First-principles data

Ba2ZrTiO6 (Fm-3m), F substituting for O, 1 in 24 by r2SCAN+D3(BJ) (remark: doubtful) -> energy of substitution -0.12 eV
hexagonal Li3P (P6_3/mmc), Si at the P position, +2% (0001) epitaxial strain, dopant fraction 1/18 by r²SCAN (remark: doubtful: it includes the strain energy of another functional's geometry) -> energy of substitution 2.99 eV
alpha-Sn, substitutional P atom, 1 in every 32 substituted by GGA-PBEsol (remark: doubtful) -> energy of substitution 0.53 eV
frankdicksonite (BaF2), Pb at the Ba position, 1 in every 8 substituted by PET-OMat-S (machine-learned potential) -> energy of substitution 4.46 eV